DFT results

Crystal; Symmetry; System; measured; Functional; Remark; Theoretical band gap [eV]
BN; Fmm2; +1.2% uniaxial strain along [100]; unstrained BN (h-BN, P63/mmc): band gap = 5.9 eV (approximate); GW (G0W0@PBE); -; 5.01
In2Ge2O5; P-3m1, No. 164; with the lattice vectors of Lu2Ge2O5; -; r2SCAN meta-GGA; -; 0.48
MnNa4SiF12; R-3m, No. 166; -; -; DFT (PBEsol); -; 2.51
rutile HfO2; -; -; HfO2 (phase not stated): band gap = 5.65 eV (300 K); DFT (PBEsol); -; 3.96
Ge2TeSe; -; sheet; -; HSE06@PBE; -; 1.17
K2ClBr; P4/mmm; -; -; HSE06@PBE; -; 5.88
TiO2; P6222, No. 180; biaxial ε∥ = +1%, (10-10) plane; unstrained TiO2 (phase not stated): band gap = 3.0 eV (298 K); B3LYP; -; 5.08
VS2; P-3m1, No. 164; biaxial ε∥ = +1.2%, (0001) plane; -; DFT-LDA; -; 0.00
Ga3As2Bi; I-4m2, No. 119; with the lattice vectors of Ga3P2Bi; -; DFT (PBE); -; 0.00
ordered Hf0.4Zr0.2Ti0.4N; I4/mmm, No. 139; biaxial ε∥ = -1.5%, (001) plane; -; DFT-LDA; -; 0.00
Cd2STe; P3m1; +0.5% uniaxial strain along [11-20]; -; PBE+D3; doubtful: so small a gap may close between the k-points; 0.03
Nb2CGe; R-3m; on the lattice of Nb2CSi; unstrained Nb2CGe (P63/mmc): band gap = 0 eV (a metal, no gap); DFT (PBE); -; 0.00